DFT results

one added water molecule (whole or as two hydroxyls) in amorphous In-Ga-Zn oxide (In:Ga:Zn = 2:1:2) (mean over sites beside voids, Fermi level at the conduction band minimum, against water vapour) was studied in HISS (remark: a learned potential made the glass; not checked against measurements, and a related check on crystals missed; without dispersion), where its E_f for the hydroxyl-pair configuration, charge 0 equals -0.93 eV.

Within HISS, N interstitial close to the Si(001)/Si4O5N2 interface (1.5 Å from interface 2 into the Si, 3×Si bonds at Q = +1, 2×Si bonds at Q = -1, EF at Si valence-band top, chemical potential from the isolated N2 molecule) (remark: one site in one model; not checked against measurements) is found to have a defect formation energy in charge state -1 of 1.04 eV.

an O vacancy in amorphous In-Ga-Sn-Zn oxide (In:Ga:Sn:Zn = 2:1:1:2) (site average, EF at the conduction-band edge, referenced to ½O2) was studied in DD-PBE0 (remark: a learned potential made the glass; not checked against measurements), where its formation energy in charge state +2 equals 3.46 eV.

SiHI2 on Si-terminated TaSi2(10-12) with a preadsorbed CH3 density of 7.9 × 10¹⁴ cm⁻² (1.53 nm² surface supercell) was studied in r2SCAN+rVV10//rev-vdW-DF2 (remark: the same calculation in rev-vdW-DF2 missed its lab check on clean surfaces; the surface itself rearranges; the layer has a lower arrangement that the search missed), where its energy of formation from HI(g), SiH4(g) and H2(g) equals -2.27 eV.

the Hf_Si defect near the polar-face SiO2/4H-SiC interface (2.5 Å into the amorphous SiO2 from interface 2, the C face, (000-1), of 4H-SiC against SiO2, at a site bonded to 1 C + 3 O, Fermi level at the VBM of 4H-SiC, against hcp Hf and Si) was studied in r²SCAN (remark: one site in one model; includes a wider rearrangement of the stack; its rebonding leaves an atom further out short of a bond; not checked against measurements), where its defect formation energy in charge state +1 equals -1.24 eV, its defect formation energy in charge state 0 equals 0.08 eV, its defect formation energy in charge state -1 equals 0.80 eV and its defect formation energy in charge state -2 equals 2.96 eV.

Within RPBE//rev-vdW-DF2, NiN adsorbate on Ni2Al3(10-11), Al-terminated (remark: the same calculation in rev-vdW-DF2 missed its lab check) is found to have an E_form (ref. Ni(s), NH3(g), H2(g)) of 0.61 eV.

O adatom on the Mo(321) surface with an initial O areal density of 18.9 nm⁻² (1.11 nm² surface supercell) was studied in optB88-vdW//rev-vdW-DF2 (remark: the same calculation in rev-vdW-DF2 missed its lab check on clean surfaces; the surface itself rearranges; the layer rearranges into a higher form than its reference, and a lower one may exist; an adsorbed state may be short-lived; the layer has a lower arrangement that the search missed; may include a further rebuilding of the surface), where its E_f (vs. H2O(g), H2(g)) equals 0.33 eV and its change in adsorption energy relative to the clean surface (positive = weaker binding) equals 2.21 eV.

Within HISS, Ga vacancy point defect near the junction of InP(001) and In0.5Ga0.5As lattice-coherent with it in the plane (8.1 Å into the In0.5Ga0.5As from interface 1, at a site bonded to 4 As, Fermi level at the VBM of In0.5Ga0.5As, against α-Ga) (remark: one site in one model; a broken-symmetry spin state; a hybrid's energy for a metal is a doubtful reference; not checked against measurements) is found to have a defect formation energy in charge state -1 of 4.73 eV.